crystal; space group; method; electron effective mass [electron masses]
TaCa2Li3S6; C2/m; r²SCAN; 1.00
Rb4ZnH6; Cm; r²SCAN; 1.40
CsAg2Cl3; Immm; r2SCAN+rVV10; 0.38
alpha-metaboric acid (H3B3O6); -; r2SCAN+rVV10; 0.58
K10PbHf3Mo12O48; R-3; r²SCAN; 11.00
Gd2CaTe4; P2/m; r2SCAN+rVV10; 0.42
Zn2TeS; P-4m2; r²SCAN; 0.18
Ca2MgFe(CO3)4; P-1; r2SCAN+U; 5.20
InCaLiN2; P21/c; r²SCAN; 0.23
IrCdBa2O6; Fm-3m; r²SCAN; 3.50
C24H20O10S2; P-1; r2SCAN+rVV10; 8.20
C3H12Li2N6O7S; C2/c; r2SCAN+rVV10; 1.90
TcRb2Br5Cl; I4mm; r2SCAN+rVV10; 2.00
C2H6O2S; Cmcm; r2SCAN+rVV10; 0.78
CuUCl6; Cm; r2SCAN+rVV10; 34.00
Zn4IrY; F-43m; r²SCAN; 1.50
ErLiRbCl5; C2/c; r2SCAN+rVV10; 1.60
NpUAc2N6; Fm-3m; r²SCAN; 1.60
U2KRb3Te6; C2/m; r2SCAN+rVV10; 9.00
SrAgNaBr4; Imma; r2SCAN+rVV10; 0.34
MgCa2TeO6; P21/c; r²SCAN; 0.60
AmCrTeO6; P-31c; r2SCAN+U; 20.00
Sr3H5F; Cmcm; r²SCAN; 0.56
BaLi2GeTeSe3; Cm; r2SCAN+rVV10; 0.39
Cs8CmO6; P-1; r2SCAN+rVV10; 8.00
Cr2In3NaCl9; C2/m; r2SCAN+U+rVV10; 0.91
WTm6O12; R-3; r²SCAN; 7.00
TlAu4RbP2; I-4; r2SCAN+rVV10; 0.58
C7H9NO6S; P-1; r2SCAN+rVV10; 3.60
Be2CaN2; I4/mcm; r²SCAN; 0.54
TmTl2NaF6; C2/m; r²SCAN; 0.49
YBiCl6; C2; r2SCAN+rVV10; 6.40